First-principles data

amorphous InGaZnO4, In atom (neighbours O at 2.13, 2.17, 2.20 and 2.32 Å; nearest metal Zn at 2.97 Å; 2.26 Å from the defect) with the most spin in its sphere at an O vacancy (charge +1; the missing O was bonded to 2 In, 1 Ga and 1 Zn; nearest metals Zn at 2.2 Å, In at 2.3 Å, In at 2.3 Å, Ga at 2.5 Å and Zn at 3.3 Å)
functional: LAK on r2SCAN geometries
remark: a learned potential made the glass; the structure isn't a minimum in HSE06; it may ionize in a larger cell; this form is never the stable one in HSE06
net s spin on the atom (in its PAW sphere): 0.160 electrons
net p spin on the atom (in its PAW sphere): 0.083 electrons
net d spin on the atom (in its PAW sphere): -0.003 electrons

amorphous In-Ga oxide (In:Ga = 1:5), Ga atom (neighbours O at 1.84, 1.88, 1.92 and 1.92 Å; nearest metal Ga at 2.99 Å; 1.81 Å from the defect) at an O vacancy (charge +1; the missing O was bonded to 3 Ga; nearest metals Ga at 1.8 Å, Ga at 1.8 Å, Ga at 2.1 Å, Ga at 3.6 Å and Ga at 3.7 Å)
functional: HSE06 on r2SCAN geometries
remark: a learned potential made the glass; this form is never the stable one in HSE06
net s spin on the atom (in its PAW sphere): 0.008 electrons
net p spin on the atom (in its PAW sphere): 0.009 electrons
net d spin on the atom (in its PAW sphere): 0.007 electrons